{"compound": "AuAl8", "space_group": "I4/mmm, #139", "method": "HSE06", "density of states N(E) averaged over approximately E_F ± 0.2 eV [states/eV per atom]": 0.276}
{"compound": "Rb2IrO2F4", "space_group": "C2/m", "system": "(110) surface, 20.7 Å film", "method": "PBEsol", "density of states N(E) averaged over approximately E_F ± 0.2 eV [states/eV per atom]": 0.555, "DOS spin polarization near E_F [%]": 98.75, "maximum site-projected spin moment [μ_B]": 0.340}
{"compound": "SrRhZnIn(11-20) slab", "space_group": "R3m, #160", "system": "film thickness 8.8 Å", "method": "r2SCAN", "density of states N(E) averaged over approximately E_F ± 0.2 eV [states/eV per atom]": 0.659}
{"compound": "TiCoSn(11-20) slab", "space_group": "P6_3/mmc, #194", "system": "film thickness 8.8 Å", "method": "PBEsol", "density of states N(E) averaged over approximately E_F ± 0.2 eV [states/eV per atom]": 1.110}
{"compound": "Heusler Rh2NiSn(110) slab", "system": "film thickness 8.6 Å", "method": "r2SCAN", "density of states N(E) averaged over approximately E_F ± 0.2 eV [states/eV per atom]": 0.730, "DOS spin polarization near E_F [%]": -46.53, "maximum site-projected spin moment [μ_B]": 1.059}
{"compound": "PtAg2Cu3", "space_group": "R3m", "system": "(11-20) surface, 4.1 Å film", "method": "HSE06", "density of states N(E) averaged over approximately E_F ± 0.2 eV [states/eV per atom]": 0.350}
{"compound": "ScZr4N5", "space_group": "I4/m, #87", "method": "OFR2", "density of states N(E) averaged over approximately E_F ± 0.2 eV [states/eV per atom]": 0.284}
{"compound": "Ta3TiC2Sn2(11-20) slab", "space_group": "P3m1, #156", "system": "film thickness 4.8 Å", "method": "r2SCAN", "density of states N(E) averaged over approximately E_F ± 0.2 eV [states/eV per atom]": 0.376}